According to PBE0-D3(BJ)//ωB97X-D3(BJ), gas-phase Ru(CO)₃(NH₃)⁺ production via e⁻ + Ru(CO)₄(NH₃) → Ru(CO)₃(NH₃)⁺ + CO + 2e⁻ (remark: not checked against measurements) has a thermochemical threshold energy at 0 K of 8.02 eV.
According to B2GP-PLYP-D3(BJ)//ωB97X-D3(BJ), gas-phase negative ion formation via e⁻ + TiFCl₃ → TiFCl₂⁻ + Cl (remark: not checked against measurements) has a thermochemical threshold energy at 0 K of 2.26 eV.
According to B2GP-PLYP-D3(BJ)//ωB97X-D3(BJ), the gas-phase dissociative ionization e⁻ + Mo(NtBu)(NH2) → Mo(NH2) + NtBu⁺ (rearranged) + 2 e⁻ (remark: not checked against measurements; a structure keeps a stray imaginary mode) has a thermochemical threshold energy at 0 K of 11.02 eV.
At the r²SCAN-D4//ωB97X-D3(BJ) level, the gas-phase dissociative electron attachment e⁻ + AsMe2(NCO) → AsMe2 + NCO⁻ (remark: not checked against measurements) shows a thermochemical threshold energy at 0 K of 0.02 eV.
At the CCSD(T)//ωB97X-D3(BJ) level, the dissociative attachment process e + SbOBr₂ → O⁻ + SbBr₂ in the gas phase (remark: not checked against measurements) shows a thermochemical threshold energy at 0 K of 1.52 eV.
At the PBE0-D3(BJ)//ωB97X-D3(BJ) level, the gas-phase dissociative electron attachment e⁻ + S2 → S⁻ + S (parent molecule: disulfur) (remark: not checked against measurements) shows a thermochemical threshold energy at 0 K of 2.53 eV.
According to r²SCAN-D4//ωB97X-D3(BJ), the NH⁺ + NH + 2e⁻ channel in electron ionization of gaseous N₂H₂ (parent molecule: diazene) (remark: a ground state's spin is unsure) has a thermochemical threshold energy at 0 K of 18.54 eV.
According to PBE0-D3(BJ)//ωB97X-D3(BJ), the gas-phase dissociative ionization e⁻ + BH(NMe3) → BH + NMe3⁺ + 2 e⁻ (remark: not checked against measurements; a ground state's spin is unsure) has a thermochemical threshold energy at 0 K of 8.76 eV.